Computed values

When oxygen diffusion along the O–Si⁴⁺–O pathway around site 1 in a-SiO₂ model C (∠Si–O–Si = 109°, 131°) is calculated with DFT-HSE06, the form. energy w.r.t. the atom in c-Si is 3.81 eV, the reaction energy of the hop is 0.320 eV and the diffusion barrier is 2.10 eV.
We ran r2SCAN (CP2K, on a learned potential's structure, mesh: 4) on the interfacial Si hop via Si⁰-Si²⁺-O in Si(110)/SiO₂ (model D, entry #25, 2.35 Å Si-Si bond, 134° Si-O-Si angle) and found that its form. energy w.r.t. the atom in c-Si is 2.49 eV.